Computed values

| Formula | Case | Method | Remark | Result |
|---|---|---|---|---|
| (101) surface of α-cristobalite SiO2 with 4.9 Q³ silanols per nm² | reaction O-Ti(C5H5)(NMe2)2* + H2O → O-Ti(C5H5)(NMe2)(OH)* + HNMe2 (co-reactant's ligand exchange; following O-H* + TiCp(NMe2)3 → O-Ti(C5H5)(NMe2)2* + HNMe2; the grafted Ti is bonded to one O of the surface), 1.63 nm² surface cell | RPBE//r2SCAN+rVV10 | not checked against measurements | reactant adsorption energy (negative if bound) -0.33 eV; reaction energy from separated reactants to separated products -1.01 eV; energy of reaction with all products still adsorbed, relative to the isolated reactants -0.05 eV; energy change on desorption of the product molecule (adsorbed → gas) -0.95 eV |
| amorphous Si3N4 with 4.3 NH2 and 4.3 NH per nm² | etch step (*N)3Si(NH2) + HF(g) → (*N)3SiF + NH3(g) (HF replacing NH2, with a neighbouring group of the surface as the proton's relay), at the Si that starts bonded to N at 1.72, N at 1.75, N at 1.77 and N at 1.77 Å, whose 1.72 Å bond breaks, 1.16 nm² cell | HSE06-D3(BJ)//r2SCAN+rVV10 with a ωB97M-V cluster correction | not checked against measurements; one patch of a glass that a learned potential made; one site of one small amorphous model; the surface is metastable, as it has a lower form | reactant adsorption energy (negative if bound) -0.87 eV |
| H-passivated Si(100)-(2×1), each dimer atom bonded to one H | reaction Si-H* + VOCl3 → Si-VOCl2* + HCl (ligand exchange on a hydrogen-ended surface), surface cell area 1.18 nm² | rev-vdW-DF2//r2SCAN+rVV10 | not checked against measurements | adsorption energy before reaction (negative if bound) -0.36 eV; reaction energy from separated reactants to separated products 0.61 eV; E(adsorbed products) − E(separated reactants), before desorption 0.85 eV |
| hydrogen-passivated Ge(100)-2×1 surface with one hydrogen atom on each dimer atom | etch step (*Ge)2(*GeH)GeH + HBr(g) → (*Ge)(*GeH)GeHBr + *GeH (HBr breaking the Ge-Ge back bond), 1.28 nm² supercell | rev-vdW-DF2//r2SCAN+rVV10 | not checked against measurements | reactant adsorption energy (negative if bound) -0.22 eV; E_rxn (product minus isolated reactants) -0.01 eV |